{"compound": "Zr3Se2Te4", "space_group": "P-3m1", "system": "substitutional Bi on the Zr site (Bi_Zr) (next to 6 Te), 1 in 12", "method": "DFT-r2SCAN", "remark": "doubtful: it includes the strain energy of another functional's geometry", "substitution energy E_sub [eV]": 3.53}
{"compound": "Cu2CdGeTe4", "space_group": "I-42m", "system": "substitutional Pd on the Cd site (Pd_Cd), 1 in 4", "method": "r²SCAN-L", "remark": "doubtful: it includes the strain energy of another functional's geometry", "substitution energy E_sub [eV]": 0.79}